DFT results

We ran r2SCAN+rVV10 on PdTl2SiS4 [No. 140] and found that its average electron effective mass is 0.35 mₑ.
When AlGaGeO5 [No. 9] is calculated with r2SCAN meta-GGA, the average electron effective mass is 0.34 mₑ.
We ran r2SCAN+rVV10 on CdLuCsTe3 [No. 63] and found that its average electron effective mass is 0.46 mₑ.
We ran r2SCAN meta-GGA on defect chalcopyrite cadmium aluminum sulfide and found that its average electron effective mass is 0.30 mₑ.
When GeP2S [Pmn21] is calculated with r2SCAN+rVV10, the average electron effective mass is 0.37 mₑ.
When rhombohedral silver bismuth diselenide [No. 166] is calculated with r2SCAN meta-GGA, the average electron effective mass is 0.19 mₑ.
We ran r2SCAN meta-GGA on ZnMg3O4 [No. 221] and found that its average electron effective mass is 0.31 mₑ.
We ran r2SCAN+rVV10 on In2ONCl [No. 166] and found that its average electron effective mass is 0.25 mₑ.
We ran r2SCAN meta-GGA on Ga2ZnGeN4 [No. 111] and found that its average electron effective mass is 0.19 mₑ.
When PbAgCs2Cl5 [No. 46] is calculated with r2SCAN meta-GGA, the average electron effective mass is 0.52 mₑ.
We ran r2SCAN meta-GGA on SrZn2As2 [P-3m1] and found that its average electron effective mass is 0.17 mₑ.
When Cu3RbS2 [No. 12] is calculated with r2SCAN+rVV10, the average electron effective mass is 0.31 mₑ.
We ran r2SCAN+rVV10 on PtTl2SiS4 [No. 140] and found that its average electron effective mass is 0.37 mₑ.
We ran r2SCAN meta-GGA on BiSBr (bismuth thiobromide) [No. 59] and found that its average electron effective mass is 0.22 mₑ.
We ran r2SCAN meta-GGA on alpha-caesium tin iodide and found that its average electron effective mass is 0.21 mₑ.
We ran r2SCAN+rVV10 on Sb2AsS2 [C2/m] and found that its average electron effective mass is 0.22 mₑ.